Computed values

The band of the Si-O stretch of OH bonded to Si (mixed with the motion of the slab's own bonds; symmetric Si-O stretch of OH bonded to Si; 4 modes per cell) at the reacting site before the step O-H* + HfCl4 → O-HfCl3* + HCl on OH-terminated amorphous SiO2 (4.1 OH nm⁻²) (1.5 nm² cell) was studied in r2SCAN+rVV10 (remark: such values missed their lab check in r2SCAN+rVV10; one small patch, and a learned potential made the glass), where its intensity-weighted band centre (harmonic) equals 958 cm⁻¹ and its harmonic vibrational frequency upon H-to-D isotopic substitution equals 944 cm⁻¹.
(2,4-dimethylpentadienyl)(ethylcyclopentadienyl)ruthenium adsorbed on a full inhibitor layer of (dimethylamino)trimethylsilane (bound by SiMe3(NMe2) → SiC5H14N* + ½ H2; 1.9 per nm²), less one molecule per cell, on bare Ru(0001) surface (1.57 nm² cell) was studied in transition-state theory on r2SCAN+rVV10 (remark: not checked against measurements; with estimated vibrations), where its molecular desorption activation energy from the local Arrhenius slope at 250 °C equals 1.32 eV, its log10 of the prefactor of molecular desorption in s⁻¹ at 250 °C equals 18.9, its 150 °C rate constant for desorption as the intact molecule, as log10(k/s⁻¹) equals 3.1, its 250 °C rate constant for desorption as the intact molecule, as log10(k/s⁻¹) equals 6.2 and its 350 °C rate constant for desorption as the intact molecule, as log10(k/s⁻¹) equals 8.2.
Within r2SCAN, a vacant Ge site at the Shockley partial with a 30° angle between line and Burgers vector in cubic Ge (germanium) (Fd-3m) (Burgers vector 1/6⟨112⟩, line along ⟨110⟩, glide plane (111), core structure: glide set, with its core atoms paired along the line, one defect per 16.1 Å of line) (remark: this method missed its lab check in Si) is found to have a binding energy to the dislocation (positive = attractive) at a Fermi level 0.09 eV above the VBM of 1.24 eV and a binding energy to the dislocation (positive = attractive) at a Fermi level 0.23 eV above the VBM of 1.19 eV.
SiOC(CH3)(CHC(CH3)(O))* → acac* + Si* on the Mo(110) surface (acac: acetylacetonate) was studied in rev-vdW-DF2 (remark: not checked against measurements), where its reaction energy relative to isolated adsorbed species, without coadsorbate interactions equals -1.01 eV.